First-principles data

A Zn atom (bonded to 4 O at 1.99 to 2.01 Å) in amorphous InGaZnO_x (In/Ga/Zn molar ratio 1/1/4) (quenched structure 5, no defects) was studied in LAK on r²SCAN geometries (remark: such values missed their lab check; a learned potential made the glass), where its ⁶⁷Zn quadrupolar coupling constant C_Q equals -15.6 MHz.
Within LAK on r²SCAN geometries, a Zn atom (bonded to 4 O; 3.94 Å from the defect) at interstitial H (charge -1; as a hydroxyl; nearest metals Zn at 2.3 Å, Zn at 2.4 Å, Zn at 2.7 Å, In at 2.7 Å and In at 3.0 Å) in amorphous oxide of In and Zn in the atomic ratio 2:1 (remark: such values missed their lab check; a learned potential made the glass; it may ionize in a larger cell; metals trap two of the electrons, and in HSE06 such forms are almost never as stable as charge +1) is found to have a ⁶⁷Zn quadrupolar coupling constant C_Q of 23.4 MHz.
A Zn atom (bonded to 4 O; 2.39 Å from the defect) at two interstitial H from a split H2 (charge 0; as one H on metal and a hydroxyl; the metals nearest to either H are Zn at 1.7 Å, Zn at 1.7 Å, Zn at 2.3 Å, Zn at 2.4 Å and Zn at 2.6 Å) in amorphous oxide of In and Zn in the atomic ratio 1:5 was studied in LAK on r²SCAN geometries (remark: such values missed their lab check; a learned potential made the glass), where its ⁶⁷Zn quadrupolar coupling constant C_Q equals 19.5 MHz.
A Zn atom (bonded to 4 O; 3.49 Å from the defect) at an O vacancy with one H 4.1 Å away (charge -1; as H on metal; the missing O was bonded to 2 Ga and 1 Zn; the metals nearest to the vacant site are Zn at 1.3 Å, Ga at 1.4 Å, Ga at 2.5 Å, Ga at 3.3 Å and Ga at 3.7 Å) in amorphous oxide of Ga and Zn in the atomic ratio 2:1 was studied in r2SCAN meta-GGA (remark: such values missed their lab check; a learned potential made the glass; metals trap two of the electrons; includes a lasting rearrangement of the glass), where its ⁶⁷Zn quadrupolar coupling constant C_Q equals 25.1 MHz and its EFG tensor asymmetry equals 0.14.
A Zn atom (bonded to 4 O; 3.88 Å from the defect) at an O vacancy (charge 0; the missing O was bonded to 1 Ga and 3 Zn; nearest metals Ga at 1.4 Å, Zn at 1.7 Å, Zn at 2.0 Å, Zn at 2.3 Å and Zn at 3.4 Å) in amorphous oxide of Ga and Zn in the atomic ratio 1:5 was studied in r2SCAN meta-GGA (remark: such values missed their lab check; a learned potential made the glass), where its ⁶⁷Zn quadrupolar coupling constant C_Q equals -18.3 MHz and its EFG tensor asymmetry equals 0.54.
A Zn atom (bonded to 4 O at 1.90 to 2.29 Å) in amorphous oxide of Ga and Zn in the atomic ratio 1:1 (quenched structure 3, no defects) was studied in r²SCAN with semicore states (remark: such values missed their lab check; a learned potential made the glass), where its ⁶⁷Zn quadrupolar coupling constant C_Q equals 35.7 MHz.
Within HSE06 on r²SCAN geometries, a Zn atom (bonded to 5 O; 3.38 Å from the defect) at an O vacancy holding one H (charge -1; as H on metal; the missing O was bonded to 1 In, 1 Ga and 2 Zn; nearest metals Ga at 1.7 Å, Zn at 1.9 Å, In at 2.1 Å, Zn at 2.2 Å and Zn at 3.4 Å) in amorphous InGaZnO4 quenched at 270 K/ps (remark: such values missed their lab check; a learned potential made the glass; metals trap two of the electrons, and in HSE06 such forms are almost never as stable as charge +1; the sign means little, as η is near 1) is found to have a ⁶⁷Zn quadrupolar coupling constant C_Q of -17.2 MHz.
Within HSE06 on r²SCAN geometries, a Zn atom (bonded to 4 O; 3.63 Å from the defect) at an O vacancy (charge +2; the missing O was bonded to 1 In and 2 Zn; nearest metals Zn at 2.2 Å, In at 2.2 Å, Zn at 2.2 Å, Zn at 2.5 Å and Zn at 2.8 Å) in amorphous oxide of In and Zn in the atomic ratio 1:3 (remark: such values missed their lab check; a learned potential made the glass; the sign means little, as η is near 1) is found to have a ⁶⁷Zn quadrupolar coupling constant C_Q of -16.5 MHz.